Crystal	Space group	Functional	Remark	Electron effective mass [m_e]
Sr2HfZrN4	C2/m	DFT-PBEsol	doubtful: the gap is so narrow that the bands may be inverted	0.22
NbBi2Li4SbO12	Imm2, #44	DFT-PBE	-	0.66
SnGeSeTe	R3m, #160	optB88-vdW	-	0.28
SnCSi10	C222, #21	optB88-vdW	doubtful: the gap is so narrow that the bands may be inverted	0.25
In3Al3Y2N8	Cmm2, #35	DFT-PBE	-	0.23
B2CSe	R3m	DFT (LDA)	doubtful	0.50
ScBi2SbSe2Te4	Pm, #6	MS2	doubtful	0.37
In4TeSe2S	Pm, #6	PBE+D3(BJ)	-	0.08
InAlZn2Sc2O8	Cm, #8	DFT-PBE	-	0.29
Pb6Te2SSe3	Cm, #8	revTPSS	doubtful: the gap is so narrow that the bands may be inverted	0.16
CdZnCl4	P2/m	PBE+D3(BJ)	-	0.37
Cu8O2SeS	F-43m, #216	DFT-PBEsol	-	0.24